First-principles data

Calculations on MoOCl4 adsorbed on Mo(110) precovered with 14.3 Al per nm² (1.12 nm² cell) with rev-vdW-DF2 (remark: this method missed its lab check on clean surfaces; it may split as it lands; an adsorbed state may be short-lived; the clean surface was searched harder than the layer) yield a change in adsorption energy from the clean surface (positive if weaker) of 1.91 eV. Calculations on a gas-phase ligand-exchange intermediate (reactants Zr(C₂H₅)Cl₃ + Zn(C₂H₅)₂, products Zr(C₂H₅)₂Cl₂ + Zn(C₂H₅)Cl) (singlet state, off-pathway, with both old and new bonds present) with PBE0-D3(BJ)//ωB97X-D3(BJ) (remark: not checked against measurements) yield an enthalpy at 298 K relative to the separated reactants of -46.3 kJ/mol. Calculations on Nb at the Ge position (Nb(Ge)) in rutile germanium dioxide in P4₂/mnm (lowest-energy structure taken separately for each charge) with HSE06 (remark: not checked against measurements) yield a relaxation volume (charge 0) of 7.9 Å³. With r2SCAN+rVV10//rev-vdW-DF2, we obtain for Al(CH₃CH(CH₂)CH₃)Cl₂ on Al-terminated D0_23 ZrAl₃(110) (remark: the same calculation in rev-vdW-DF2 missed its lab check) an adsorption energy (negative if bound) of -2.19 eV and a formation energy (against Al(s), CH4(g), HCl(g) and H2(g)) of -1.55 eV. With r2SCAN+rVV10, we obtain for a Ru atom (in HO3Ru; bonded to 3 O, and to 2 Ge of the surface) of reacted RuO4 (split into GeHO3Ru (with GeH from the slab, on Ge) and O (on Ge)) on H/Ge(100)-(2×1) (1 ML, one H per dimer atom) (adsorbate coverage of 0.78 per nm²) (remark: other products may be lower) a shortest bond length Ru-O of 1.66 Å, a longest bond length Ru-O of 2.04 Å, a shortest bond length Ru-Ge (to the surface) of 2.53 Å, a longest bond length Ru-Ge (to the surface) of 2.56 Å and a height above the adsorbate-free surface's top heavy atom of 0.4 Å. Calculations on an adlayer of Me-amd on Al-terminated Ni2Al3(10-11) (1.21 nm² cell, Me-amd: N,N'-dimethylacetamidinate) with rev-vdW-DF2 (remark: a forced packing, past saturation) yield a work function (5.0 per nm²) of 2.31 eV and a mean Bader charge per adsorbate (5.0 per nm²) of -0.94 e. Calculations on an O atom (bonded to 1 Ga and 2 Zn; 3.81 Å from the defect) at an O vacancy (charge 0; the missing O was bonded to 2 Ga and 2 Zn; nearest metals Ga at 1.6 Å, Ga at 1.8 Å, Zn at 2.5 Å, Zn at 2.6 Å and Zn at 2.8 Å) in amorphous Ga-Zn oxide (Ga:Zn = 2:1) with r²SCAN (remark: such values missed their lab check; a learned potential made the glass) yield a quadrupole coupling C_Q of ¹⁷O of 5.42 MHz and a field-gradient asymmetry η of 0.31. With PBEsol on HSE06 geometries, we obtain for the F–Nb complex (F(O)–Nb(Hf)) in monoclinic hafnium oxide (charge +1, spin 1/2, on the O site with 3 Hf at a mean 2.08 Å, about C1 symmetry, nucleus: Hf with 7 O at 2.04 to 2.25 Å, 3.56 Å from the atom with the most spin) (remark: hardly checked against measurements for such a metal; the isotropic part lacks core polarization) an isotropic ¹⁷⁷Hf hyperfine coupling a of 8.59 MHz and an axial ¹⁷⁷Hf hyperfine coupling b (A∥ = a + 2b) of 0.41 MHz. Calculations on an O vacancy near the interface of amorphous La2O3 on amorphous SiO2 (3.3 Å into the amorphous SiO2 from interface 1, at a site bonded to 2 Si) with HSE06 (remark: one site in one model; a metastable level; this method missed its lab check; includes rebonding) yield a vertical level above valence band of amorphous La2O3 (charge -1 to 0) of 0.83 eV, a relaxation energy after the vertical transition (charge -1 to 0) of 3.42 eV and a mass-weighted displacement ΔQ between the charge states (0/-1) of 13.5 amu^½ Å. With HSE06, we obtain for interstitial Pd (Pdᵢ) in Al3 In1 P4 in P-43m (ordered phase of the alloy) (remark: a lower state may be missing; this method missed its lab check on levels) an emission width at 300 K (electron capture at charge +1) of 0.29 eV. With r²SCAN, we obtain for an O atom (bonded to 4 Zn; 3.02 Å from the defect) at an O vacancy (charge 0; the missing O was bonded to 1 Ga and 2 Zn; nearest metals Ga at 1.5 Å, Zn at 1.5 Å, Zn at 2.2 Å, Zn at 3.2 Å and Zn at 3.6 Å) in amorphous Ga-Zn mixed oxide with a molar Ga-to-Zn ratio of 1:5 (remark: not checked against measurements; a learned potential made the glass; with the core hole its sign may differ) an initial-state O 1s binding-energy shift (relative to its element's mean in the defect-free film) of 0.08 eV and an initial-state O 1s binding-energy shift (relative to the same atom without the defect) of 0.33 eV. Calculations on the Cl–Ta complex (Cl(O)–Ta(Zr)) in baddeleyite (zirconia) (charge -1, spin 1/2, on the O site with 3 Zr at a mean 2.09 Å, about C1 symmetry, nucleus: O with 3 Zr at 2.04 to 2.15 Å, 3.44 Å from the atom with the most spin) with r2SCAN on HSE06 geometries (remark: this charge is never the stable one) yield a net spin on the atom (in its Voronoi cell) of 0.022 electrons.